crystal; space group; system; method; result; experiment
rhombohedral HfTaC2; R-3m, rhombohedral; single tungsten impurity atom; r2SCAN; "heat of solution of W 0.27 eV; heat of solution of W at saturation 0.62 eV; change of volume by one atom of W -1.9 Å³"; -
Sr3Zr2O7; I4/mmm; -; r2SCAN+rVV10; computed least direct gap 3.97 eV; -
tetragonal ZrSiSb; P4/nmm, tetragonal; -; r2SCAN; "shear modulus 88 GPa; Young's modulus 209 GPa"; -
orthorhombic Sc5Zr5Ga6; Amm2, orthorhombic; -; r2SCAN; formation energy -0.58 eV per atom; -
tetragonal Al2GeTe; I-42d, tetragonal; -; derived from HSE06, and from the study of doping limits (r2SCAN+rVV10, against HSE06's band edges); span between the two doping limits 1.13 eV; -
orthorhombic ZrTe5; Cmcm, orthorhombic; -; r2SCAN+D4; volume 34.4 Å³ per atom; -
triclinic Li2Zn5Si5O16; P1, triclinic; -; r2SCAN+U; bulk modulus 65 GPa; -
orthorhombic NbSbO4; Pna21, orthorhombic; -; HSE06; computed band gap 3.73 eV; band gap = 3.1 eV (powder)
triclinic Zr7O11N2; P1, triclinic; neutral V_O defect, O-rich limit; r2SCAN; formation energy 5.63 eV; -
orthorhombic Sc7Au2Te2; Imm2, orthorhombic; -; r2SCAN+rVV10; computed band gap 0.00 eV; -
cubic Li6CdCl8; Fm-3m, cubic; -; HSE06; computed least direct gap 5.70 eV; -
trigonal Tl2WO4; P-3m1, trigonal; -; HSE06; net magnetic moment 0.00 μB per atom; -